First-principles data

GaSb (F-43m), in compression along [100], other stresses relaxed by r2SCAN meta-GGA => distance between the Ga-Sb neighbours that the load stretches most (at 10% compressive strain) 2.638 Å, distance between the Ga-Sb neighbours that the load stretches most (at 12% compressive strain) 2.637 Å, distance between the Ga-Sb neighbours that the load stretches most (at 14% compressive strain) 2.639 Å, distance between the Ga-Sb neighbours that the load stretches most (at 16% compressive strain) 2.642 Å, distance between the Ga-Sb neighbours that the load stretches most (at 18% compressive strain) 2.645 Å, distance between the Ga-Sb neighbours that the load stretches most (at 20% compressive strain) 2.650 Å